* InAs1−xPx (x = 0.8125)/In0.5Al0.5As0.75P0.25 heterojunction on a (001) InP substrate: HSE06 + spin-orbit coupling conduction band discontinuity ΔEc (positive if higher in In0.5Al0.5As0.75P0.25) 0.417 eV, valence band discontinuity ΔEv (positive if higher in InAs0.1875P0.8125) 0.00487 eV, theoretical energy gap of InAs0.1875P0.8125 1.17 eV, theoretical energy gap of In0.5Al0.5As0.75P0.25 1.59 eV
* In0.875Ga0.125As0.125P0.875/InP heterojunction on a (001) InP substrate: HSE06 + spin-orbit coupling conduction band discontinuity ΔEc (positive if higher in InP) 0.0480 eV, valence band discontinuity ΔEv (positive if higher in In0.875Ga0.125As0.125P0.875) 0.0973 eV, theoretical energy gap of In0.875Ga0.125As0.125P0.875 1.24 eV, theoretical energy gap of InP 1.38 eV
* InxGa1−xAs (x = 0.5625)/InxGa1−xAs (x = 0.6875) heterojunction on a (001) InP substrate: HSE06 + spin-orbit coupling conduction band discontinuity ΔEc (positive if higher in In0.6875Ga0.3125As) -0.0810 eV, valence band discontinuity ΔEv (positive if higher in In0.5625Ga0.4375As) -0.0424 eV, theoretical energy gap of In0.5625Ga0.4375As 0.601 eV, theoretical energy gap of In0.6875Ga0.3125As 0.477 eV
* Si1−xGex (x = 0.03125)/Si1−xGex (x = 0.625) heterojunction on a (001) Si substrate: HSE06 + spin-orbit coupling conduction band discontinuity ΔEc (positive if higher in Si0.375Ge0.625) 0.219 eV, valence band discontinuity ΔEv (positive if higher in Si0.96875Ge0.03125) -0.623 eV, theoretical energy gap of Si0.96875Ge0.03125 1.10 eV, theoretical energy gap of Si0.375Ge0.625 0.693 eV
* Si0.25Ge0.6875Sn0.0625/Ge heterojunction on a (001) Ge substrate: HSE06 + spin-orbit coupling conduction band discontinuity ΔEc (positive if higher in Ge) -0.0252 eV, valence band discontinuity ΔEv (positive if higher in Si0.25Ge0.6875Sn0.0625) -0.0899 eV, theoretical energy gap of Si0.25Ge0.6875Sn0.0625 0.831 eV, theoretical energy gap of Ge 0.716 eV
* Si0.96875Ge0.03125/Si0.375Ge0.625 on Si0.5Ge0.5(001): HSE06 + spin-orbit coupling conduction band discontinuity ΔEc (positive if higher in Si0.375Ge0.625) 0.519 eV, valence band discontinuity ΔEv (positive if higher in Si0.96875Ge0.03125) -0.385 eV, theoretical energy gap of Si0.96875Ge0.03125 0.801 eV, theoretical energy gap of Si0.375Ge0.625 0.936 eV
* In0.75Al0.0625Ga0.1875As/In0.6875Ga0.3125As0.875Sb0.125 heterojunction on a (001) In0.875Al0.125As substrate: HSE06 + spin-orbit coupling conduction band discontinuity ΔEc (positive if higher in In0.6875Ga0.3125As0.875Sb0.125) -0.0410 eV, valence band discontinuity ΔEv (positive if higher in In0.75Al0.0625Ga0.1875As) -0.160 eV, theoretical energy gap of In0.75Al0.0625Ga0.1875As 0.436 eV, theoretical energy gap of In0.6875Ga0.3125As0.875Sb0.125 0.235 eV
* AlP/GaP heterojunction on a (110) GaP substrate: HSE06 + spin-orbit coupling conduction band discontinuity ΔEc (positive if higher in GaP) 0.610 eV, valence band discontinuity ΔEv (positive if higher in AlP) -0.584 eV, theoretical energy gap of AlP 2.19 eV, theoretical energy gap of GaP 2.22 eV [observed: the interface of AlP with GaP (zincblende): valence band offset 0.55 eV (GaP's edge is the higher)]